When solid Ga(C11H24NOS)3 (C11H24NOS has SMILES CCN(CC)CC([O-])CSC(C)(C)C) (2 formula units per primitive cell of the P-1 molecular crystal) is calculated with rev-vdW-DF2, the mean Ga-O bond length is 1.868 Å, the mean Ga-N bond length is 2.221 Å, the shortest intermolecular S-H contact is 2.74 Å, the shortest intermolecular O-H contact is 2.47 Å and the shortest intermolecular C-H contact is 2.75 Å.